First-principles data

* Al4Nb2La (100) in I4/mmm, 7.0 Å film: PET-MAD-S 1.6 (machine-learned potential) surface energy 1.70 J/m^2
* AgCaSb (010) in Pnma, 4.6 Å film: hybrid DFT (HSE06) (remark: doubtful: it includes the strain energy of another functional's geometry) surface energy 0.72 J/m^2
* In2CuAgTe4 (100) in I-42m, 6.3 Å film: DFT-LDA (remark: doubtful: it includes the strain energy of another functional's geometry) surface energy 0.82 J/m^2
* BiIn3Se (100) in P21/m, 19.5 Å film: DFT (r2SCAN) (remark: doubtful: it includes the strain energy of another functional's geometry) surface energy 0.45 J/m^2
* CuNi (10-10) in P63/mmc, 4.3 Å film: DFT (PBEsol) surface energy 2.07 J/m^2
* Au8ZnAl2 in P-1, (001) surface, 19.8 Å film: DFT (r2SCAN) (remark: doubtful: it includes the strain energy of another functional's geometry) surface energy 0.91 J/m^2
* AgPd2Y4 (10-11) in R-3m, 8.4 Å film: HISS (remark: doubtful: it includes the strain energy of another functional's geometry) surface energy 0.87 J/m^2
* AlAu (100) in Pnma, 9.3 Å film: r²SCAN+SOC surface energy 1.22 J/m^2
* Fe2Sr2BaO6 (101) in I4/mmm, 3.8 Å film: DFT-LDA (remark: not the ground state; doubtful: it includes the strain energy of another functional's geometry) surface energy 1.10 J/m^2
* rock-salt InAs (110) in Fm-3m, 4.0 Å film: DFT-LDA (remark: doubtful: it includes the strain energy of another functional's geometry) surface energy 0.63 J/m^2 [observed: InAs (F-43m): surface energy = 0.43 J/m² (single crystal, (110) face, indentation)]
* MgCa4 (101) in I4/m, 11.1 Å film: r²SCAN+rVV10 surface energy 0.71 J/m^2
* Sc6AsS5 (010) in C2/m, 16.5 Å film: BEEF-vdW (remark: doubtful: it includes the strain energy of another functional's geometry) surface energy 1.02 J/m^2
* Ag2ThNa2Se4 (001) in C2/m, 13.9 Å film: hybrid DFT (HSE06) surface energy 0.17 J/m^2
* CdHg2Zn2Te5 in I-4m2, (100) surface, 4.5 Å film: DFT-LDA (remark: doubtful: it includes the strain energy of another functional's geometry) surface energy 0.38 J/m^2
* NbTa10 (001) in C2/m, 21.3 Å film: SG4 (remark: doubtful: it includes the strain energy of another functional's geometry) surface energy 2.98 J/m^2
* MgCu2GeSe4 in I-42m, (100) surface, 14.3 Å film: BEEF-vdW (remark: doubtful: it includes the strain energy of another functional's geometry) surface energy 0.73 J/m^2
* V2HfCaO8 (100) in I-4m2, 10.5 Å film: PET-OMAD-S (machine-learned potential) surface energy 0.47 J/m^2
* MoTi2CrN4 (11-20) in P3m1, 5.6 Å film: hybrid DFT (HSE06) (remark: doubtful: it includes the strain energy of another functional's geometry) surface energy 1.80 J/m^2
* ZnNiBaAs2 (100) in I-4m2, 8.2 Å film: vdW-DF (remark: doubtful: it includes the strain energy of another functional's geometry) surface energy 0.67 J/m^2
* Sn2In3Au3 (110) in Pmm2, 9.5 Å film: WC (remark: doubtful: it includes the strain energy of another functional's geometry) surface energy 0.63 J/m^2
* Pd8PtAs2 (110) in C2/m, 7.7 Å film: DFT-LDA (remark: doubtful: it includes the strain energy of another functional's geometry) surface energy 1.86 J/m^2
* AlNi2P (010) in P21/c, 8.2 Å film: DFT-LDA (remark: doubtful: it includes the strain energy of another functional's geometry) surface energy 1.86 J/m^2
* AgCd2GaSe4 in Cm, (010) surface, 6.3 Å film: SevenNet-0 (machine-learned potential) surface energy 0.20 J/m^2
* SrS2 (010) in C2/c, 11.2 Å film: MACE-MPA-0 (machine-learned potential) surface energy 0.73 J/m^2